Calculated properties

We ran transition-state theory on optB88-vdW//r²SCAN+rVV10 (no better than guessing on published processes) on the initial uptake of bis(2,4-dimethylpentadienyl)ruthenium with no inhibitor on clean platinum (111) versus OH-terminated amorphous SiO2 (4.1 OH/nm²) (precursor at 10 Pa) (remark: r2SCAN+rVV10 missed its lab check on sticking probabilities; first steps on ideal surfaces, not a film's selectivity; one patch of a glass that a learned potential made; the slab has a lower form; this approach missed its lab check on selectivity; uptake on Pt(111) may be too high; uptake on SiO2 is rough) and found that its log10 of the uptake rate ratio of Pt(111) to SiO2 at 250 °C is 4.6 and its log10 of the uptake rate ratio of Pt(111) to SiO2 at 350 °C is 4.3.